Calculated properties

At the revPBE+D3 level, cubic AlB3P4 (P-43m) shows a G_VRH of 105.0 GPa, a VRH-averaged elastic modulus E of 248.9 GPa, an energy relative to the composition-weighted average of BP and AlP in their F-43m forms of 253.4 meV per atom, a Poisson's ratio (Hill) of 0.185, a Vickers hardness (empirical model) of 15.86 GPa and a polycrystalline P-wave velocity of 9.944 km/s.
At the DFT (PBE) level, a monoclinic Na2Au2PbGe(010) slab (Cm) (film thickness 9.3 Å) shows a density of states N(E) averaged over approximately EF ± 0.2 eV of 0.350 states/eV per atom.
According to r2SCAN meta-GGA, the point defect H_O (next to 6 Mg) in tetragonal LiMg6MnO8 (P4/mmm) (1 out of 16) has a density of states N(E) averaged over approximately EF ± 0.4 eV of 0.066 states/eV per atom, a spin polarization around the Fermi energy of 100 %, a total spin moment per cell of 9 Bohr magnetons and a highest spin moment of any atom of 3.725 Bohr magnetons.
According to DFT (PBE), the (110) surface of stishovite (SiO2) (P42/mnm) (9.0 Å film) has a mean NN distance of 1.746 Å, a z_max − z_min of the slab's atomic positions of 8.319 Å and a separation of the closest pair of atoms of 1.682 Å.